{"compound": "a-InGaZnO4 (low density, 5.53 g/cc)", "system": "O atom (bonded to 2 In, 1 Ga and 1 Zn; 3.59 Å from the defect) at an O vacancy (charge +2; the missing O was bonded to 2 In and 1 Zn; nearest metals Zn at 2.8 Å, In at 2.9 Å, Zn at 3.2 Å, In at 3.3 Å and Ga at 3.6 Å)", "method": "r2SCAN", "remark": "such values missed their lab check; a learned potential made the glass", "oxygen-17 quadrupolar coupling C_Q [MHz]": -2.67, "η (EFG)": 0.76}
{"compound": "aqueous wet-etch step in which two HF together break the Si-O bond of the SiO2 model Si(OSiH3)2F-OSiH3", "system": "with 3 extra waters treated explicitly, 1 mol L⁻¹ preassembled etchant, via an associative path other than the lowest path identified", "method": "LC-ωPBE-D3(BJ)/SMD//B3LYP-D4", "remark": "this method missed its lab check", "ΔG‡(25 °C, largest rise from reactants or any earlier minimum) [kJ/mol]": 63.5}
{"compound": "amorphous indium-zinc oxide (1:3 In:Zn)", "system": "In atom (neighbours O at 2.19, 2.19, 2.20, 2.21, 2.29 and 2.30 Å; nearest metal Zn at 2.85 Å; 3.41 Å from the defect) at interstitial H (charge 0; as H on metal; nearest metals Zn at 1.9 Å, Zn at 2.2 Å, Zn at 2.7 Å, Zn at 2.7 Å and Zn at 2.9 Å)", "method": "HSE06 on r2SCAN geometries", "remark": "a learned potential made the glass; this method's Ga and In couplings were 30 to 70% too small in two measured radicals; the isotropic part lacks core polarization; this form is never the stable one in HSE06", "a_iso(¹¹⁵In) [MHz]": -40.9, "smallest-magnitude eigenvalue of the In-115 hyperfine matrix [MHz]": -40.2, "¹¹⁵In hyperfine interaction along the principal axis of second-strongest coupling [MHz]": -40.9, "largest-magnitude principal value of the ¹¹⁵In hyperfine tensor [MHz]": -41.8}
{"compound": "hydroxylated α-cristobalite SiO2(101) (single silanols, 4.9 OH/nm²)", "system": "C atom (in C4H10AlO; bonded to 3 H and C; one of 2 alike) of the adsorbed product of the step O-H* + AlMe2(OiPr) → O-AlMe(OiPr)* + CH4, adsorption density 0.61 nm⁻²", "method": "HSE06 ΔSCF on r2SCAN+rVV10 geometries", "remark": "not checked against measurements; the product may have lower forms", "ΔEB(C 1s) vs. C bonded to 3 H and C in AlMe2(OiPr)(g) [eV]": -0.42}